{"formula": "α-cristobalite SiO2(101) with 4.9 single silanols per nm²", "case": "reaction O-H* + Si(nPr)(OMe)3 → O-Si(nPr)(OMe)2* + MeOH (first ligand exchange), 1.63 nm² cell", "xc": "r²SCAN+rVV10", "zero-point correction to the activation barrier (from the adsorbed state) [eV]": -0.14, "zero-point correction to the transition-state energy (relative to the separated reactants) [eV]": -0.12, "zero-point correction to the adsorption energy before reaction [eV]": 0.02, "zero-point correction to the reaction energy (from the separated reactants to the separated products) [eV]": -0.03}
{"formula": "mono-F-terminated Si(111), one F per top-layer Si", "case": "etch step (*Si)3Si• + HCl(g) → (*Si)3SiCl + H(g) (the dangling bond taking Cl from HCl), 1.15 nm² supercell", "xc": "r²SCAN+rVV10", "zero-point correction to the activation barrier (from the adsorbed state) [eV]": -0.15, "zero-point correction to the transition-state energy (relative to the separated reactants) [eV]": -0.12, "zero-point correction to the adsorption energy before reaction [eV]": 0.03, "zero-point correction to the reaction energy (from the separated reactants to the separated products) [eV]": -0.14}
{"formula": "Si0.5Ge0.5(100)-(2×1), with one H on each dimer atom", "case": "etch step (*Si)2(*SiH)GeH + H2O(g) → (*Si)(*SiH)GeH(OH) + *SiH (H2O breaking the Ge-Si back bond), at a site where one Ge atom starts bonded to H at 1.54, Si at 2.40, Si at 2.41, Si at 2.44 Å, 1.22 nm² cell", "xc": "r²SCAN+rVV10", "remark": "one random arrangement of the alloy", "zero-point correction to the activation barrier (from the adsorbed state) [eV]": -0.08, "zero-point correction to the transition-state energy (relative to the separated reactants) [eV]": -0.02, "zero-point correction to the adsorption energy before reaction [eV]": 0.06, "zero-point correction to the reaction energy (from the separated reactants to the product) [eV]": 0.00}